First-principles data

Task: estimate the r2SCAN result for L12 NiPt3.
Answer: net spin moment 0.00 μB/atom

Task: estimate the LDA result for L21 AlZr2Ti (cell parameters taken from HfZr2Al).
Answer: net spin moment 0.33 μB/atom

Task: estimate the PBEsol result for CoPt (Pm-3m).
Answer: net spin moment 1.13 μB/atom
In experiments on CoPt (L1_0, P4/mmm), the saturation moment per atom is 0.95 μB (sample only partially ordered, neutron diffraction).

Task: estimate the r2SCAN result for FeB-type MnB (in the ferromagnetic phase).
Answer: net spin moment 1.04 μB/atom
Measurements on MnB (FeB type, Pnma) find a saturation moment per atom of 0.915 μB.

Q: What does r2SCAN give for CoMgNa2F6 (P4/mmm)?
A: The net spin moment is 0.00 μB/atom.

Task: estimate the revPBE result for FeMoB (P-62m).
Answer: net spin moment 0.42 μB/atom

Q: What does PBEsol give for Ru3O4 (Fd-3m) (cell parameters taken from Fe3O4)?
A: The net spin moment is 0.10 μB/atom.

Q: What does PBEsol give for CoKF3 (P4/mmm) (uniaxial [100] strain of -1%)?
A: The net spin moment is 0.00 μB/atom.

Task: estimate the WC result for NbZrCrN3 (I4mm) (remark: not the ground state).
Answer: net spin moment 0.40 μB/atom

Q: What does PBE+U give for CrWSr2O6 (Fmmm)?
A: The net spin moment is 0.00 μB/atom.

Task: estimate the LDA result for MnP2O7 (P63/m) (spins ferromagnetic).
Answer: net spin moment 0.30 μB/atom

Task: estimate the PW91 result for VHfN2 (P4/mmm).
Answer: net spin moment 0.35 μB/atom

Task: estimate the PBE result for CoRuSi3 (P-4c2).
Answer: net spin moment 0.00 μB/atom

Q: What does WC give for CaRuO3 (I4/mcm) (on the lattice of SrRuO3)?
A: The net spin moment is 0.32 μB/atom.

Q: What does BLYP give for Ga2RuMn (P4/mmm)?
A: The net spin moment is 0.64 μB/atom.

Task: estimate the PBE result for CrMoC2 (R-3m) (+1% biaxial strain in the (0001) plane).
Answer: net spin moment 0.42 μB/atom

Task: estimate the PBE result for spinel Co2CuO4 ((001) in-plane biaxial strain of +1.6%).
Answer: net spin moment 0.14 μB/atom

Task: estimate the WC result for CoAg (P3m1).
Answer: net spin moment 0.83 μB/atom

Task: estimate the r2SCAN result for Ni3Pt3Fe2 (P-4m2).
Answer: net spin moment 1.28 μB/atom

Q: What does LDA give for CdI2-type VTe2 (uniaxial [0001] strain of +2%)?
A: The net spin moment is 0.18 μB/atom.

Task: estimate the PBE result for Al7Co (P-6m2).
Answer: net spin moment 0.05 μB/atom

Task: estimate the PBEsol result for BiNiEr (F-43m) (cell parameters taken from ScNiBi).
Answer: net spin moment 0.95 μB/atom

Task: estimate the r2SCAN result for L10 PdFe (P4/mmm).
Answer: net spin moment 1.74 μB/atom
Experimentally, PdFe (disordered fcc, Fm-3m) has a saturation moment per atom of 1.5 μB (298 K, atomically disordered).

Q: What does BLYP give for Fe2CoPd (R3m)?
A: The net spin moment is 1.87 μB/atom.

Task: estimate the HSEsol result for WMoBi2Cl2 (P-6m2).
Answer: net spin moment 0.33 μB/atom

Q: What does r2SCAN give for B2 FeCo (at a pressure of 5 GPa)?
A: The net spin moment is 2.38 μB/atom.
As measured, FeCo (Pm-3m) at ambient pressure has a saturation moment per atom of 2.4 μB (nearly complete atomic order).

Q: What does PBE give for Mo4CrNbN6 (P3m1) (remark: doubtful)?
A: The net spin moment is 0.11 μB/atom.

Q: What does LDA give for MnI2 (P-3m1) (remark: not the ground state)?
A: The net spin moment is 1.67 μB/atom.

Task: estimate the SCAN result for Al2NiLi (Fm-3m) (cell parameters taken from LiIrAl2).
Answer: net spin moment 0.00 μB/atom

Q: What does PBE+U give for Fe2Pb3O8 (C2)?
A: The net spin moment is 0.65 μB/atom.

Q: What does PBE+U give for VAg2O3 (P2_1/c)?
A: The net spin moment is 0.17 μB/atom.

Task: estimate the PBE result for PdCo3 (Fm-3m).
Answer: net spin moment 1.41 μB/atom